Calculated properties

r2SCAN+rVV10 run on monoclinic Mg3Ga2Br8 in C2/m finished: CBM effective mass = 0.63 mₑ
r2SCAN+rVV10 run on triclinic C6H4O2NBr in P-1 finished: CBM effective mass = 3.60 mₑ
r2SCAN+rVV10 run on orthorhombic CsGaGeSe3 in Cmcm finished: CBM effective mass = 0.19 mₑ
r2SCAN run on V3AsTe3 in P63/m finished: CBM effective mass = 2.30 mₑ
r2SCAN+rVV10 run on monoclinic C28H24N2O2S in C2 finished: CBM effective mass = 3.60 mₑ
r2SCAN+rVV10 run on trigonal Rb2KRhCl6 in P-3m1 finished: CBM effective mass = 1.80 mₑ
r2SCAN run on MgZr4O9 in C2/m finished: CBM effective mass = 2.80 mₑ
r2SCAN+U+rVV10 run on RbBiMnI6 in P312 finished: CBM effective mass = 1.10 mₑ
r2SCAN run on Ba3CdTc2O9 in P-3m1 finished: CBM effective mass = 2.70 mₑ
r2SCAN+U run on triclinic Li3Co9O16 in P1 finished: CBM effective mass = 25.00 mₑ
r2SCAN run on ScNbO4 in I41/a finished: CBM effective mass = 2.50 mₑ
r2SCAN+rVV10 run on DyCo(CN)6·4H2O in Cmcm finished: CBM effective mass = 21.00 mₑ
r2SCAN run on rhombohedral Na2SrSn3O8 in R3m finished: CBM effective mass = 0.35 mₑ
r2SCAN run on Na3WO4Cl in P4/nmm finished: CBM effective mass = 0.73 mₑ
r2SCAN+U+rVV10 run on rhombohedral Rb3MnIn3Br8 in R-3m finished: CBM effective mass = 0.64 mₑ
r2SCAN run on SrCaN2 in C2/m finished: CBM effective mass = 2.40 mₑ
r2SCAN run on Ba2Cu3MgF14 in P-1 finished: CBM effective mass = 23.00 mₑ
r2SCAN+rVV10 run on monoclinic C14H20CoSi2 in P21 finished: CBM effective mass = 5.10 mₑ
r2SCAN+U run on orthorhombic K2VBr2F4 in Fmmm finished: CBM effective mass = 36.00 mₑ
r2SCAN+rVV10 run on Na2TeCl6 in R-3 finished: CBM effective mass = 4.40 mₑ
r2SCAN+U run on triclinic CaMn4O8 in P-1 finished: CBM effective mass = 1.70 mₑ
r2SCAN run on tetragonal Li2BaAsP in I4mm finished: CBM effective mass = 0.45 mₑ
r2SCAN+U run on Zn4MnO5 in P3m1 finished: CBM effective mass = 0.24 mₑ
r2SCAN run on monoclinic Na2ZnGeO4 in Pc finished: CBM effective mass = 0.39 mₑ
r2SCAN+rVV10 run on monoclinic C6H4N2O4 in P21/c finished: CBM effective mass = 3.00 mₑ
r2SCAN+rVV10 run on cubic Na3NbSe4 in P-43m finished: CBM effective mass = 2.90 mₑ
r2SCAN run on triclinic LaZr9O20 in P1 finished: CBM effective mass = 11.00 mₑ
r2SCAN+rVV10 run on monoclinic Rb2NaBiBr6 in P21/c finished: CBM effective mass = 0.84 mₑ
r2SCAN run on monoclinic CuPd3F9 in Cc finished: CBM effective mass = 39.00 mₑ
r2SCAN run on Li4PuO4 in C2/m finished: CBM effective mass = 11.00 mₑ
r2SCAN+rVV10 run on chalcopyrite zinc tin arsenide finished: CBM effective mass = 0.04 mₑ
r2SCAN+U run on monoclinic Ba2Ni3Fe8Sb2O22 in C2/m finished: CBM effective mass = 3.40 mₑ